Computed values

- gaseous BCl2(AsH3)⁻, singlet, anion of: (arsine)dichloroboron: ωB97X-D3(BJ) central atom–ligand distance d(B–Cl) 1.869 Å, d(B–As) 2.780 Å, ∠As–B–Cl 119 deg, angle subtended at B by two Cl atoms 106 deg
- gas-phase abstraction from BCl$_{3}$ by SiCl$_{3}$ to form BCl$_{2}$ and SiCl$_{4}$: ωB97X-D3(BJ) first reactant's reacting B–Cl bond length 1.74 Å, B-Cl Mayer BO (reacting bond, reactant 1) 1.33, net charge on the B atom in reactant 1 by Hirshfeld partitioning 0.16 e
- gaseous BCl(NH3)⁻, doublet, in loosely held pieces, anion of: amminechloroboron: ωB97X-D3(BJ) (remark: the ion is at best metastable) d(B–Cl) 4.217 Å, d(B–N) 1.596 Å
- gaseous BCl(NEtMe), name: chloro(ethylmethylamido)boron: ωB97X-D3(BJ) d(B–Cl) 1.758 Å, d(B–N) 1.379 Å, ∠Cl–B–N 126 deg